Simulation summary

compound; system; method; remark; electron affinity [eV]
SnBiSbTe4; sheet; DFT (PBE); -; 4.35
GeBi2SeTe3; nanosheet; PW91; doubtful; 5.15
Bi3SbSe6; nanosheet; DFT (PBE); doubtful; 5.33
SnSSe; nanosheet, in-plane ε_xx = ε_yy = +3%; hybrid DFT (HSE06); doubtful; 5.29